Zr2WGe2 (P4/mbm) was studied in WC (remark: doubtful: it includes the strain energy of another functional's geometry), where its energy of formation equals -0.6 eV/atom.